## LaBr₃ (space group R3̄), on the lattice of YBr3
rVV10 results
hole effective mass mh* harmonically averaged over directions: 0.919 m0

## Ti₃Ir₂NiIn₂Si (space group Ama2)
N12 results
density of states N(E) averaged over approximately EF ± 0.4 eV: 0.501 states/eV per atom

## MoOBr₂ (space group C2/m), +3.6% biaxial strain in the (100) plane
rev-vdW-DF2 results
density of states N(E) averaged over approximately EF ± 0.2 eV: 0.442 states/eV per atom
strain energy: 40.94 meV atom⁻¹
average in-plane stress (tensile positive): 7.952 GPa

## K2BrI (space group P4/mmm)
DFT-LDA results
ΘD (elastic): 159.0 K

## Sc₂FeZn₄Ge₂ (space group I4/mmm), on the lattice of Sc2FeAl4Ge2
DFT-LDA results
density of states N(E) averaged over approximately EF ± 0.2 eV: 0.636 states/eV per atom
spin polarisation near the Fermi level: -39.47 %
maximum atom-resolved spin moment: 1.931 μ_B

## PdS2Br6 (space group P-1)
SevenNet-0+D3(BJ) (machine-learned potential) results
E_f: -0.41 eV atom⁻¹

## Mn₂Co₃Al (space group Cmmm), +1% uniaxial strain along [001]
DFT (PBEsol) results
distance from Al to its farthest first-shell neighbor: 2.870 angstrom
average transverse strain: -0.357 %

## ordered Hf₀.₇₅Zr₀.₂₅S₁.₂₅Te₀.₇₅ (space group P3m1)
optB88-vdW results
density of states N(E) averaged over approximately EF ± 0.4 eV: 0.279 states/eV per atom

## CoPd2PtS6 (space group R-3)
MACE-MPA-0 (machine-learned potential) results
minimum optical phonon frequency ω_min at the Γ point (imaginary modes negative): 41.74 1/cm

## ZrPt2S2Se4 (space group P3m1)
DFT-LDA results
remark: doubtful: the gap is so narrow that the bands may be crossed or inverted
calculated band gap Eg: 0.08 eV

## AgBC₄As₄ (space group P4̄3m)
r2SCAN+D4 results
volume: 30.2 A^3/atom

## In₂SnS₅ (space group P1)
hybrid DFT (HSE06) results
E_f: -0.47 eV atom⁻¹